DFT results

TaNiSi [P-62m] / PBEsol+DMFT / calculated E$_g$: 0.00 eV
In$_2$Al$_3$As$_3$Bi$_2$ [Imm2, #44] / HSE06 / calculated E$_g$: 0.23 eV
IrO$_2$ [P4$_2$/mnm, #136], uniaxially strained by +3% along [001], zero transverse strain / r²SCAN / calculated E$_g$: 0.00 eV; vs observed: unstrained IrO2 (rutile, P42/mnm): band gap = 0 eV (metallic, no gap)
HgZnPd$_4$Ca$_4$ [C2/m, #12] / SOGGA / calculated E$_g$: 0.00 eV
AlInBeS$_4$ [I-4, #82] / HSE06 / calculated E$_g$: 3.49 eV
Ag$_2$GeMoN$_4$ [I-4, #82], lattice fixed to that of Na$_2$GeMoN$_4$ / DD-r2SCANH / calculated E$_g$: 2.10 eV
AuNi$_2$MgN [P4/mmm, #123] / HSE06 / calculated E$_g$: 0.00 eV
PbSnBa$_2$O$_6$ [C2/m, #12], [100] axis strained uniaxially by +1% / HSE06 / calculated E$_g$: 1.34 eV
ZnMgK$_2$STe$_2$ [Cm, #8] / HSE06 / calculated E$_g$: 3.03 eV
SrO2 [Immm] / LDA / calculated E$_g$: 2.02 eV
PbPd$_2$Mn [Fm-3m, #225], biaxial ε$_∥$ = +2.4%, (001) plane / TM / calculated E$_g$: 0.00 eV
W3MoS3Se5 [P3m1], +2% biaxial strain in the (0001) plane / OFR2 / calculated E$_g$: 0.34 eV
In5N2PSb2 [Imm2] / PBEsol / calculated E$_g$: 0.00 eV
MgCdZn4Se4STe [P1] / B1WC / calculated E$_g$: 2.39 eV
Mg2Y2Ag3Au [I4mm] / r²SCAN / calculated E$_g$: 0.00 eV
GaIr$_2$Y$_2$ [Immm, #71] / HSE06 / calculated E$_g$: 0.00 eV